Computed values

Formula	Symmetry	Theory	Result	observed
LiTlCuInS4	I-4	hybrid DFT (HSE06)	calculated min. direct gap 1.25 eV; calculated band gap with SOC 1.26 eV	-
copper gallium selenide (CuGaSe2)	P2/m, No. 10	hybrid DFT (HSE06)	calculated min. direct gap 1.37 eV	CuGaSe2 (I-42d): band gap = 1.66 eV (bulk sample grown by CVD)
Ba3Lu(AsO4)3	R3c	hybrid DFT (HSE06)	calculated min. direct gap 5.57 eV; crystallographic density Dx 4.69 g/cm3; energy relative to the most stable decomposition products 36 meV per atom	-
RbIrO3	P63/mmc	hybrid DFT (HSE06)	calculated min. direct gap 0.43 eV	-
Y3NbO7	C2221, No. 20	hybrid DFT (HSE06)	calculated min. direct gap 4.74 eV; calculated band gap with SOC 4.52 eV; crystallographic density Dx 5.38 g/cm3; energy relative to the most stable decomposition products 5 meV per atom	-
NaGdTiO4	Pbcm, No. 57	hybrid DFT (HSE06)	calculated min. direct gap 4.23 eV	-
Cs2MgH4	I4/mmm	hybrid DFT (HSE06)	calculated min. direct gap 4.26 eV	-
GeAs4Se8	F-43m, No. 216	hybrid DFT (HSE06)	calculated min. direct gap 1.49 eV; calculated band gap with SOC 0.85 eV	-